DFT results

* gas-phase reaction InMe2(iBu) → InMe2 + iBu: a collision-limit estimate on r2SCAN-D4//PBE0-D3(BJ) (remark: not checked against measurements) log10(k∞,max/s⁻¹) at 200 °C -4.9, log10(k∞,max/s⁻¹) at 300 °C -0.6, log10(k∞,max/s⁻¹) at 400 °C 2.5
* asymmetric 46.8° grain boundary (1 -12 8)/(14 -3 2) (Σ19) in fcc Ir: DFT-PBEsol (remark: not checked against measurements) specific grain boundary energy 1.82 J/m2
* H–N bond scission of NH* to H* + N* over the Co/Si termination of CoSi(100): rev-vdW-DF2 d(N–H) at the transition state for the bond being cleaved 1.54 angstrom, magnitude of the imaginary vibrational wavenumber at the saddle point, slab kept rigid 1056 cm⁻¹, q_Bader(ads) at the TS -1.68 e, change in forward activation energy on including zero-point energy -0.17 eV
* reaction 1/2 [RuCl2(CO)3]2(g) + 2 HI(g) → Ru(s) + 3 CO(g) + I2(g) + 2 HCl(g): optB88-vdW//rev-vdW-DF2 (remark: this method missed its lab check, putting depositions too far uphill) electronic energy change of the reaction, ΔE 3.22 eV, free energy of reaction, ΔGr, at 200 °C and a partial pressure of 1 bar for each gas 0.66 eV, free energy of reaction, ΔGr, at 300 °C and a partial pressure of 1 bar for each gas 0.16 eV, free energy of reaction, ΔGr, at 400 °C and a partial pressure of 1 bar for each gas -0.33 eV
* single Ru atom on free-standing graphene with a six-atom vacancy (one ring removed) whose 6 edge atoms are each terminated by one F: rev-vdW-DF2 on r2SCAN+rVV10 geometries (remark: the same calculation in r2SCAN+rVV10 missed its lab check; the highest hop lies on one face, not in the crossing) energy at the top of the pass-through barrier, relative to the atom far from the sheet -0.71 eV, ETS for penetration vs. adatom on the pristine sheet 1.11 eV
* wurtzite GaN alloyed with Ca and Zr at 25% and 25% of the cation sites, respectively, zero stress, single Ga24Ca12Zr12N48 SQS, monodomain state: DFT (LDA) (remark: not checked against measurements) stress-form piezoelectric constant (e33) 2.63 C/m², stress-form piezoelectric constant (e31) -0.53 C/m², stress-form piezoelectric constant (e15) -0.28 C/m², piezoelectric stress constant e31,f of a clamped thin film -2.77 C/m²
* HI on clean TiN(100), associative (non-dissociative) adsorption at 0.86 nm⁻²: rev-vdW-DF2 (remark: the program warned about an electronic state; at best metastable, as a reacted form is lower in r2SCAN+rVV10) length of the shortest adsorbate-to-surface I-Ti bond 3.25 angstrom
* amorphous InGaZnO_x (In/Ga/Zn molar ratio 4/2/3), O atom (bonded to 2 In, 1 Ga and 1 Zn; 2.82 Å from the defect) at an O vacancy holding one H (charge -1; as H on metal; the missing O was bonded to 1 In, 1 Ga and 2 Zn; nearest metals In at 1.4 Å, In at 2.1 Å, In at 2.1 Å, Zn at 3.0 Å and Ga at 3.4 Å): DFT (r2SCAN) (remark: such values missed their lab check; a learned potential made the glass; metals trap two of the electrons, and in HSE06 such forms are almost never as stable as charge +1) C_Q (e²qQ/h) of ¹⁷O -2.27 MHz, ηQ 0.52
* Ru at the Σ5 (310)[001] symmetric tilt grain boundary in bcc Mo, substitutional at Mo site, 3.19 solute atoms/nm²: LAK + Landauer transport (remark: the same calculation in r2SCAN missed its lab check on pure metals' clean boundaries; may not be converged) added area-specific resistance vs. the undoped boundary 0.087 fΩ m², area-specific resistance 0.790 fΩ m², 1 − T̄ (T̄ = mean electron transmission probability) 48.3 %, Landauer conductance divided by cross-sectional area 0.6115 ×10¹⁵ S/m²
* SnO2 (P42/mnm) with W on 6.25% of the Sn sites (1.7×10²¹ cm⁻³), periodic array of neutral dopants, at the undoped r2SCAN lattice, no spin-orbit coupling: HSE06 on r2SCAN geometries (remark: this method missed its lab check; dopant states pin the Fermi level, so the carrier count is an estimate) Fermi level position with respect to the valence band edge (EF − Ev) 3.615 eV, energy upshift ΔE of the fundamental absorption edge 0.874 eV
* RuCpEt(CO)2 adsorbed on hydroxylated anatase TiO2(001), with 4.7 terminal OH per nm², associative (non-dissociative) adsorption at 0.78 nm⁻²: rev-vdW-DF2//r2SCAN+rVV10 (remark: not checked against measurements; the real surface's reconstruction is left out) adsorption energy, negative when adsorption is favourable -0.69 eV
* amorphous InGaZnO4 (cooled at 270 K/ps), O atom (bonded to 2 In and 1 Ga; to 2 In and 2 Ga without the defect; 3.14 Å from the defect) at an O vacancy holding two H (charge 0; as two H on metals; the missing O was bonded to 1 In, 1 Ga and 2 Zn; nearest metals Ga at 1.9 Å, Zn at 2.1 Å, Zn at 3.1 Å, In at 3.3 Å and In at 3.4 Å): DFT (r2SCAN) (remark: not checked against measurements; a learned potential made the glass; includes a lasting rearrangement of the glass; with the core hole its sign may differ) initial-state O 1s core-level binding energy shift relative to the O average in the defect-free film 0.06 eV, ΔEB(O 1s, initial state) with respect to the same site in the defect-free cell -0.49 eV
* amorphous InGaZnO_x (In/Ga/Zn molar ratio 3/1/2), O atom (bonded to 3 In and 1 Zn; 3.17 Å from the defect) at an O vacancy (charge 0; the missing O was bonded to 3 In; nearest metals In at 1.8 Å, In at 1.8 Å, In at 2.1 Å, Ga at 3.6 Å and Zn at 3.7 Å): DFT (r2SCAN) (remark: such values missed their lab check; a learned potential made the glass) C_Q (e²qQ/h) of ¹⁷O 1.84 MHz, ηQ 0.79
* cassiterite (tin(IV) oxide), interstitial carbon, using elemental reference phases for the atomic chemical potentials: rev-vdW-DF2 with HSE06 band edges (remark: a lower state may be missing; an unsure finite-size correction; not checked against measurements) formation energy with the Fermi level at midgap 0.49 eV, q minimizing the formation energy E_f(q) at EF = Eg/2 above the VBM 4 e
* gas-phase ion-pair formation e⁻ + Se(tBu)Cl → Se(tBu)⁺ + Cl⁻ + e⁻: PBE0-D3(BJ)//ωB97X-D3(BJ) (remark: not checked against measurements) thermodynamic threshold (T = 0 K) 7.57 eV
* splitting of surface-bound Mo(NH2)Cl2 into surface-bound Mo(NH2)Cl and one chlorine adatom on the (001) face of beta-Mo2N terminated by molybdenum and nitrogen: harmonic transition-state theory on RPBE//rev-vdW-DF2 (remark: the program warned about an electronic state) log10 of the reverse reaction rate per site in s⁻¹ at unit coverages and 300 °C 10.4